DFT results

Ta4ReSe10 (Cm, #8)
functional: r2SCAN+D3(BJ)
mass density: 8.733 g cm⁻³
mean nearest-neighbour distance: 2.556 Å
unit-cell parameter a: 18.78 Å
unit cell dimension b: 3.412 Å
unit-cell parameter c: 10.17 Å
conventional unit-cell parameter β: 97.47 °

manganese silicon nitride (R$\bar{3}$m)
functional: SevenNet-l3i5 (machine-learned potential)
remark: not the ground state; doubtful: it relaxed to a cell whose proportions differ from the given one's by over 8%
arithmetic mean of the Voigt and Reuss shear moduli: 55.97 GPa
Young's modulus E in the Hill approximation: 149.6 GPa
second-order elastic constant C$_{11}$: 164.7 GPa
second-order elastic constant C$_{12}$: 79.99 GPa
second-order elastic constant C$_{13}$: 142.6 GPa
second-order elastic constant C$_{33}$: 587.7 GPa